Computed values

Ag2P2TeS5 (Cm, monoclinic) by DFT (r2SCAN) (remark: doubtful: it includes the strain energy of another functional's geometry) -> energy relative to the composition-weighted average of AgPS3 and AgPTe3 in their C2/m forms 8.290 meV atom⁻¹